DFT results

According to DFT-r2SCAN, Ni6SiP (P21/m) (no spin) has a volume of 10.6 A^3/atom.

Measurements on BiFeO3 (R3c) find a spontaneous polarisation of 100 μC/cm² (perovskite, R3c, remanent polarisation). At the r2SCAN+U, at 0 K, by one route level, rhombohedral BiFeO₃ shows a spontaneous polarization P_s of 103.8 μC cm⁻².

According to G0W0 from r2SCAN, CoIn₄ (P4/mmm) (start: r²SCAN) has an excited-electron lifetime at 2 eV from one-shot GW of 6.3 fs, a G0W0 electron inelastic mean free path at 2 eV of 5.1 nm, a quasihole lifetime at 2 eV from one-shot GW of 2.6 fs, a hole IMFP at 2 eV (G0W0) of 0.7 nm and a G0W0 electron inelastic mean free path at 5 eV of 2.7 nm.

According to r2SCANh, perovskite BaSnO₃ has a formation energy from the elements of -2.46 eV per atom.

According to DFT-r2SCAN, CeB2C (R-3m) has a shear modulus of elasticity of 125 GPa and an elastic modulus (E) of 296 GPa.

At the PBEsol with the coupling to phonons level, Sn4P3 (R-3m) shows an electronic specific heat coefficient γ of 6.40 mJ/(mol K²).

At the DFT-r2SCAN level, the (011̄2) surface of HoMg₂Co₉ (R3̄m) shows a surface formation energy of 2.02 J/m2.

According to r2SCAN+U, Y₃FeO₆ (R3̄) has a calculated minimum direct energy gap of 2.92 eV.

According to DFT-PBEsol, Nb₃Mo (Fm3̄m) has an electrical resistivity at 300 K of 9.6 uOhm cm.

According to DFT-HSE06, Ca₃Fe₂Zr₂SiO₁₂ (I4₁/acd) has a calculated energy gap of 4.37 eV.

At the DFT-r2SCAN level, the (100) surface of BiIrO₄ (C2/c) shows a surface formation energy of 0.77 J/m2.

According to r2SCANh, Y3Ga5O12 (Ia-3d) has a total magnetic moment per atom of 0.00 μ_B/atom.

According to DFT-r2SCAN, the (112̄0) surface of GaAlSb₂ (R3m) has a surface formation energy of 0.61 J/m2.

At the G0W0 from r2SCAN, with spin-orbit coupling where it matters, at 300 K level, Ag4HgGe2S7 (Cc) shows a DOS mass of holes m_dh from G0W0 quasiparticle bands of 2.22 m₀.

In the lab, ZnSiP2 (I-42d) shows a band gap of 2.05 eV (chalcopyrite, single crystal, 298 K, approximate value). At the DD-r2SCANH with spin-orbit coupling level, chalcopyrite-type ZnSiP₂ shows a calculated energy gap of 2.04 eV.

At the DFT-r2SCAN level, La₂PtZn (P2₁/m) shows a formation energy from the elements of -0.80 eV per atom.

According to DFT-r2SCAN, the (110) surface of NbRh7 (Fm-3m) has a surface formation energy of 2.58 J/m2.

At the r2SCAN+rVV10 level, the (110) surface of Mg₃CdO₄ (Pmn2₁) shows a surface formation energy of 1.49 J/m2.

According to r2SCAN's bands fitted to HSE06's (with spin-orbit coupling), LiGaS₂ (Pna2₁) has a HSE06+SOC band gap of the bands used of 4.21 eV.

At the DFT-r2SCAN level, the (310) surface of Ho₂O₂(SO₄) (C2/c) shows a surface formation energy of 0.76 J/m2.

According to DFT-r2SCAN, Li₂PdH₂ (I4/mmm) has a phonon-limited resistivity at room temperature along the most conductive direction (r2SCAN, with any spin-orbit correction) of 7.35 uOhm cm.

According to HSE06, on the structure from r2SCAN, of the electrons alone, at long wavelengths, Ho3ScO6 (R-3) has a birefringence Δn calculated with HSE06 of 0.021 and an index of refraction calculated with HSE06 of 1.911.

According to Meep, on r2SCAN with the gap of HSE06, In3GaO6 (Ia-3) has an efficiency of one zone of a flat lens at a wavelength of 532 nm of 28.2 %.

At the DFT-r2SCAN level, SrTiTeO6 (P312) shows an ε_elec from r2SCAN of 3.74.